First-principles data

DFT (r2SCAN) run on Pd3TeSSe4 in P3m1, trigonal, +1.5% (0001) biaxial strain, out-of-plane dimension fixed finished: density of states within about 0.2 eV of the Fermi level = 0.420 states/eV per atom
vdW-DF2 run on SiCl4 in I-43m finished: calculated band gap = 5.02 eV
PET-OMAD-S (machine-learned potential) run on La2YScGa4 in P4/mmm, tetragonal finished: elastic constant C44 = 43.23 GPa, Poisson's ratio (Hill average) = 0.347, longitudinal speed of sound in a polycrystal = 3.832 km/s, transverse speed of sound in a polycrystal = 1.855 km/s, elastic Debye temperature = 219.6 K
DFT (PBEsol) run on Co3B2 in P4/mbm, tetragonal, P = 6 GPa finished: volume = 7.9 Å³/atom
DFT (PBEsol) run on TiMoInC in P6_3mc, hexagonal finished: volume = 14.3 Å³/atom
DFT (r2SCAN) run on Ge2SnSiP4 in I-4 finished: density of states within about 0.2 eV of the Fermi level = 0.338 states/eV per atom
DFT (PBEsol) run on CaPbTeO6 in P312, trigonal finished: shear modulus (Hill average) = 43.72 GPa, Young's modulus (Hill average) = 113.4 GPa, elastic constant C11 = 206.5 GPa, elastic constant C12 = 108.1 GPa, elastic constant C13 = 51.83 GPa
GW (G0W0 from HSE06) run on ordered Rb2Na0.5Li0.5BP2 in Cm, monoclinic finished: calculated smallest direct gap = 3.267 eV, median energy of the optical transitions = 5.909 eV